First-principles data

We ran transition-state theory on HSE06-D3(BJ)//r²SCAN+rVV10 on the reaction Si-H* + SiH3(NiPr2) → Si-SiH3* + HNiPr2 (ligand exchange on a hydrogen-ended surface) on H-saturated 4H-SiC(0001) surface, one H per top Si (cell area 0.98 nm²) (remark: not checked against measurements; a lower path may exist; on the hexagonally stacked one of this polytype's two terraces; this method's largest rise lies between other states) and found that its log10 of the rate constant of crossing the barrier in s⁻¹ (from the adsorbed state, 100 °C) is -14.1, its log10 of the rate constant of crossing the barrier in s⁻¹ (from the adsorbed state, 200 °C) is -8.6, its log10 of the rate constant of crossing the barrier in s⁻¹ (from the adsorbed state, 300 °C) is -5.0 and its log10 of the rate constant of crossing the barrier in s⁻¹ (from the adsorbed state, 400 °C) is -2.5.
We ran DFT-r2SCAN on Ga on Al's site next to N on O's site in alpha-Al2O3 (R-3c) (in its lowest form at each charge) (remark: not checked against measurements) and found that its lowest principal value of the elastic dipole (positive if it expands the crystal) (charge -1, Fermi level at the valence band top) is 3.0 eV, its middle principal value of the elastic dipole (positive if it expands the crystal) (charge -1, Fermi level at the valence band top) is 12.3 eV and its highest principal value of the elastic dipole (positive if it expands the crystal) (charge -1, Fermi level at the valence band top) is 13.9 eV.
We ran DFT-r2SCAN on Ir_{i} diffusion in TiSi (Pnma, No. 62) (b < c < a) and found that its Bader charge of Ir (at the transition state) is -2.05 e, its magnetic moment of Ir (at the transition state) is 0 μB, its relaxation volume (at the transition state) is 25.9 Å³, its shortest Ir-Ti distance (at the transition state) is 2.19 Å and its shortest Ir-Si distance (at the transition state) is 2.26 Å.
We ran r²SCAN+rVV10 on the etch step (*N)2(*NH)GaBr → the surface without it + GaBr(g) (GaBr leaving; once the site has reacted with 1 HBr) on clean GaN(10-10) surface (cell area 0.99 nm²) (remark: not checked against measurements; a higher saddle may lie on the way; a spin crossing wasn't calculated; it's only for a move to another site; the saddle covers only part of the step; the saddle may be that of another motion) and found that its activation barrier is 3.58 eV, its reverse barrier (from the adsorbed products) is 0.10 eV and its overall barrier (largest rise from any state to a later one, desorption included) is 6.65 eV.
When a single Sn adatom at a close-packed step on vicinal Pt(100) is calculated with transition-state theory on PBEsol with r²SCAN+rVV10's prefactor (remark: the same calculation in r2SCAN+rVV10 missed its lab check on barriers), the rate per path of descending the step by a hop (25 °C) is 7.8e-05 s⁻¹, the rate per path of descending the step by a hop (100 °C) is 0.16 s⁻¹, the rate per path of descending the step by a hop (250 °C) is 970 s⁻¹ and the rate per path of descending the step by a hop (400 °C) is 120000 s⁻¹.
When a Ga atom (bonded to 5 O; 3.83 Å from the defect) at an O vacancy holding two H (charge 0; as two H on metals; the missing O was bonded to 3 Ga; nearest metals Ga at 1.8 Å, Ga at 2.1 Å, Ga at 2.2 Å, Ga at 3.1 Å and Zn at 3.4 Å) in amorphous Ga-Zn mixed oxide with a molar Ga-to-Zn ratio of 5:1 is calculated with LAK on r²SCAN geometries (remark: such values missed their lab check; a learned potential made the glass; the sign means little, as η is near 1), the quadrupole coupling C_Q of ⁷¹Ga is 9.0 MHz.
We ran DFT-HSE06 on interstitial H near the interface of SiO2 on relaxed Si0.75Ge0.25(001) (0.2 Å deep in Si0.75Ge0.25 from interface 1, bonded to 2 Si in the +1 charge state and to 1 Si in the -1 state) (remark: one site in one model; its depth differs with its charge) and found that its net spin moment (charge state -1) is 0.00 μB, its length of the H atom's shortest bond, to Si (charge state -1) is 1.816 Å and its intrinsic atomic orbital (IAO) charge of the H atom (charge state -1) is -0.28 e.
When inward diffusion of C at the TiN(100) surface (C coverage 1.4 atoms/nm², from the most stable surface site to the most stable subsurface site up to 2.15 Å deep) is calculated with BEEF-vdW on rescaled rev-vdW-DF2 geometries (remark: not checked against measurements; run without spin, though it may be magnetic), the overall barrier (without zero-point energy) is 0.08 eV.
When a Zn atom (bonded to 4 O; 3.67 Å from the defect) at an O vacancy (charge +2; the missing O was bonded to 4 Zn; nearest metals Zn at 2.0 Å, Zn at 2.4 Å, Zn at 2.8 Å, Zn at 2.8 Å and Zn at 3.1 Å) in amorphous In-Zn mixed oxide with a molar In-to-Zn ratio of 1:2 is calculated with DFT-r2SCAN (remark: such values missed their lab check; a learned potential made the glass; includes a lasting rearrangement of the glass), the quadrupole coupling C_Q of ⁶⁷Zn is 21.2 MHz and the field-gradient asymmetry η is 0.40.
We ran DFT-r2SCAN on a Ga atom (bonded to 4 O at 1.82 to 1.94 Å) in amorphous In-Ga mixed oxide with a molar In-to-Ga ratio of 1:5 (sample 4, generated by quenching, no defect introduced) (remark: such values missed their lab check; a learned potential made the glass) and found that its quadrupole coupling C_Q of ⁷¹Ga is 17.1 MHz and its field-gradient asymmetry η is 0.77.
We ran rev-vdW-DF2 on SiH3Cl* → SiH2Cl* + H*, Ni/Si-terminated NiSi(111), 1.9 acac nm⁻² precoverage (1.54 nm² cell, acac: acetylacetonate) (remark: getting through the layer probably has a higher barrier) and found that its Si-H distance in the transition state (breaking bond) is 2.09 Å, its magnitude of the transition state's imaginary frequency (rigid slab) is 272 cm-1, its net Bader charge on the adsorbate in the transition state is -0.17 e and its zero-point correction to the forward barrier is -0.07 eV.
We ran DD-RSH-CAM on H at the S position (H_{S}) in stibnite Sb2S3 (Pnma, No. 62) (Wyckoff position 4c, coordinated by 3 Sb at an average distance of 2.75 Å) and found that its distance from the H atom to its nearest neighbour, Sb (charge +1) is 1.74 Å, its displacement of the H atom from the lattice site (charge +1) is 0.82 Å, its distance from the H atom to its nearest neighbour, Sb (charge -1) is 1.73 Å and its displacement of the H atom from the lattice site (charge -1) is 1.19 Å.
When an individual Co atom on the (110) surface of Ir is calculated with transition-state theory on r²SCAN+rVV10 with PBEsol's prefactor (remark: this method missed its lab check on barriers; the slab's magnetism may be an artefact), the rate per path of hopping in the easiest direction (25 °C) is 14 s⁻¹, the rate per path of hopping in the easiest direction (100 °C) is 2500 s⁻¹, the rate per path of hopping in the easiest direction (250 °C) is 910000 s⁻¹ and the rate per path of hopping in the easiest direction (400 °C) is 2.4e+07 s⁻¹.
When planar-constrained hexagonal h-AlN with 16.7% of the cations replaced by Zn and 16.7% by Zr (in-plane lattice fixed to that of wurtzite (0001) at -3% biaxial strain, one Al32Zn8Zr8N48 special quasirandom structure) is calculated with r²SCAN+rVV10, the volume per cation site is 21.19 Å³, the c/a ratio is 1.605 and the mean in-plane stress (positive if tensile) is -32.4 GPa.
When Au at the Zr position (Au_{Zr}) in monoclinic ZrO2 (P2_1/c, No. 14) (total magnetic moment 1 μB for q = -2 and 0 μB for q = -3, metastable configuration at q = -2) is calculated with DFT-r2SCAN (remark: it has rearranged away from the named sites; such values missed their lab check), the relaxation energy (charge -2, from the geometry of charge -3) is 1.41 eV and the relaxation energy (charge -3, from the geometry of charge -2) is 1.62 eV.
We ran RPBE on rescaled r²SCAN geometries on the interstitial-substitutional O-P pair (P on the Ru site) in Ru (P6_3/mmc, No. 194) (96-atom host supercell, defects separated by 1.67 Å, no host atom adjacent to both, 3 ruthenium atoms next to the oxygen) (remark: not checked against measurements) and found that its binding energy (positive if they attract) is 1.320 eV.